DFT results

| crystal | symmetry | theory | remark | Nb₃Ge–Nb₃Ga mixing energy (Pm3̄n endmembers as reference) [meV per atom] |
|---|---|---|---|---|
| Nb₆GaGe | Pm3̄ | MS2 | doubtful: it includes the strain energy of another functional's geometry | -0.167 |